## Au4Ag7Sb in C2/m
DFT (r2SCAN) results
formation enthalpy: -0.03 eV/atom

## Sc<sub>2</sub>V<sub>2</sub>GeSi in P4mm, #99
DFT (r2SCAN) results
mean density of states in a window of roughly ±0.4 eV centred on E<sub>F</sub>: 0.619 states/eV per atom
spin polarisation near the Fermi level: 12.59 %
largest local spin magnetic moment μ<sub>spin</sub>: 0.266 Bohr magnetons

## K2NaSbO4 in I-4
DFT (LDA) results
remark: doubtful
reciprocal of the direction-averaged inverse hole effective mass: 8.030 m_0

## akimotoite (magnesium metasilicate), tin substituting for silicon, sublattice concentration 1/14
hybrid DFT (HSE06) results
remark: doubtful: the cell isn't fully relaxed
calculated largest energy gap near the Fermi level: 7.370 eV
calculated ε(lowest unoccupied) − ε(highest occupied): 7.370 eV
experiment: undoped MgSiO3 (enstatite, Pbca): band gap 8.8 eV (300 K, normal-incidence specular reflectance)

## Cd<sub>3</sub>Zn<sub>4</sub>Te<sub>7</sub> (cadmium zinc telluride) in R3m, #160, indium substituting for cadmium (site 2 of 3), sublattice concentration 1/9
DFT (r2SCAN) results
cell parameter a: 4.447 angstrom
cell length c: 77.53 angstrom
average distance from the impurity site to the 4 nearest atoms: 2.904 angstrom
volume change per atom: 0.847 %

## Cs<sub>2</sub>CaCd<sub>2</sub>S<sub>4</sub> (cesium calcium cadmium sulfide) in C2/m, #12, (0 1 0) surface, slab thickness = 6.3 Å
DFT-PBEsol results
remark: doubtful: the cell's symmetry or starting geometry may have kept it from a lower structure
γ<sub>surf</sub>: 0.56 J m-2

## Ca<sub>2</sub>Bi<sub>2</sub>Se<sub>5</sub> (calcium bismuth selenide) in P-3m1, #164, arsenic substituting for selenium (next to 3 Bi), As doping level: 5%
DFT (LDA) results
remark: doubtful: the moment doesn't fit the electron count, so bands are partly filled on this k-mesh
net spin magnetic moment per cell: 0.513 Bohr magnetons
largest local spin magnetic moment μ<sub>spin</sub>: 0.141 Bohr magnetons

## germanium carbide in P2/m, #10, sheet, N = 3 layers
r2SCAN+D3(BJ) results
cleavage energy E<sub>cl</sub>: 0.45 J m-2

## PtSi<sub>2</sub> (platinum silicide) in Pnnm, #58, (1 0 0) surface, slab thickness = 11.3 Å
DFT-PBEsol results
mean density of states in a window of roughly ±0.2 eV centred on E<sub>F</sub>: 0.527 states/eV per atom

## Ti-Nb-Al compound Ti<sub>3</sub>Nb<sub>2</sub>Al<sub>2</sub> in R-3m, #166, (0001) surface, slab thickness = 20.0 Å
GAM results
workfunction: 3.06 eV

## thallium chloride in Fm-3m, #225, (0 0 1) surface, slab thickness = 12.7 Å
hybrid DFT (HSE06) results
calculated band-gap energy: 3.92 eV
experiment: bulk TlCl (Pm-3m): band gap 3.22 eV (indirect)

## Pd-Au-Al compound Pd<sub>7</sub>AuAl<sub>8</sub> in Cm, #8
PET-OMat-S (machine-learned potential) results
remark: doubtful: the cell and its end members may not have kept one structure
energy of mixing ΔE<sub>mix</sub> (reference states: AuAl and PdAl, both in space group Pnma): -3.670 meV/atom

## silver zinc phosphate in I-4, #82, (1 0 0) surface, slab thickness = 5.1 Å
SCAN+rVV10 results
CBM depth below vacuum: 4.47 eV

## Y<sub>5</sub>Ge<sub>3</sub> (yttrium germanide) in P6<sub>3</sub>/mcm, #193, scandium substituting for germanium, Sc doping level: 8.33%
optB88-vdW results
mean density of states in a window of roughly ±0.4 eV centred on E<sub>F</sub>: 0.810 states/eV per atom

## Cu2CdSnS2Se2 in Fmm2
DFT (r2SCAN) results
cell parameter a: 8.077 angstrom
length of lattice vector b: 8.079 angstrom
cell length c: 11.19 angstrom

## Li2SrAsH in Cmcm, neutral Li interstitial, 40-atom cell, from the pure elements
hybrid DFT (HSE06) results
remark: doubtful: it includes the strain energy of another functional's geometry
ΔE<sub>f</sub>: 1.94 eV